Simulation summary

Q: What does r2SCAN+rVV10 give for orthorhombic AcIrO₃ (actinium iridium oxide) [Pnma]?
A: The calculated density is 11.76 g/cm3, the energy relative to the most stable decomposition products is 81 meV per atom and the atomisation energy per atom is 6.21 eV atom⁻¹.

Q: What does r2SCAN meta-GGA give for orthorhombic GaRu₂Tm₂DyGe₂ [Cmcm]?
A: The calculated density is 9.67 g/cm3, the energy relative to the most stable decomposition products is 54 meV per atom and the D(EF) is 0.50 per eV per atom.

Task: estimate the r2SCAN meta-GGA result for Ca4Pt2Si [P4/mmm].
Answer: calculated density 5.53 g/cm3, atomisation energy per atom 4.20 eV atom⁻¹ and D(EF) 0.419 per eV per atom

Q: What does r2SCAN+rVV10 give for RbNaTl6Sr12O16 [P3m1]?
A: The calculated density is 6.37 g/cm3 and the atomisation energy per atom is 4.69 eV atom⁻¹.

Q: What does r2SCAN meta-GGA give for tetragonal AgPN₂ [I4̄2d]?
A: The calculated density is 6.28 g/cm3, the energy relative to the most stable decomposition products is 114 meV per atom and the atomisation energy per atom is 4.13 eV atom⁻¹.

Q: What does r2SCAN meta-GGA give for cubic intermetallic MgRhCuSn [F4̄3m]?
A: The calculated density is 8.19 g/cm3, the energy relative to the most stable decomposition products is 89 meV per atom, the atomisation energy per atom is 3.90 eV atom⁻¹ and the D(EF) is 0.39 per eV per atom.

Q: What does DFT-LDA give for orthorhombic intermetallic CuAu₃Al₂ [Pmn2₁]?
A: The calculated density is 13.24 g/cm3, the energy relative to the most stable decomposition products is 6 meV per atom and the D(EF) is 0.23 per eV per atom.

Q: What does r2SCAN meta-GGA give for triclinic Al₄Zn₄Mg₃Cu₅LiSe₁₆ [P1]?
A: The calculated density is 4.59 g/cm3, the energy relative to the most stable decomposition products is 33 meV per atom and the atomisation energy per atom is 3.52 eV atom⁻¹.

Q: What does r2SCAN meta-GGA give for InMo3O6 [P6322]?
A: The calculated density is 5.56 g/cm3, the energy relative to the most stable decomposition products is 131 meV per atom, the atomisation energy per atom is 5.40 eV atom⁻¹ and the D(EF) is 0.39 per eV per atom.

Q: What does r2SCAN meta-GGA give for La4O4(O2)3 [C2/m]?
A: The calculated density is 5.52 g/cm3, the energy relative to the most stable decomposition products is 88 meV per atom and the atomisation energy per atom is 5.76 eV atom⁻¹.

Q: What does r2SCAN+rVV10 give for Na3Al13Te20 [R3]?
A: The calculated density is 4.43 g/cm3, the energy relative to the most stable decomposition products is 29 meV per atom and the atomisation energy per atom is 3.45 eV atom⁻¹.

Q: What does r2SCAN+rVV10 give for orthorhombic TlIn₂F₇ (thallium indium fluoride) [Cmmm]?
A: The calculated density is 6.24 g/cm3, the energy relative to the most stable decomposition products is -4 meV per atom and the atomisation energy per atom is 4.08 eV atom⁻¹.

Q: What does r2SCAN+U give for double perovskite MoNiBa₂O₆?
A: The calculated density is 6.64 g/cm3 and the energy relative to the most stable decomposition products is -23 meV per atom.

Q: What does r2SCAN meta-GGA give for TiMoC [P4/nmm]?
A: The calculated density is 6.93 g/cm3, the energy relative to the most stable decomposition products is 43 meV per atom, the atomisation energy per atom is 6.59 eV atom⁻¹ and the D(EF) is 0.31 per eV per atom.

Q: What does r2SCAN meta-GGA give for tetragonal Hf₃Sr₈Ge₅O₂₄ [I4₁/a]?
A: The calculated density is 5.73 g/cm3, the energy relative to the most stable decomposition products is 29 meV per atom and the atomisation energy per atom is 5.94 eV atom⁻¹.

Task: estimate the HSE06 hybrid DFT result for monoclinic Th₅LaK₂O₁₁N [Pm].
Answer: calculated density 7.97 g/cm3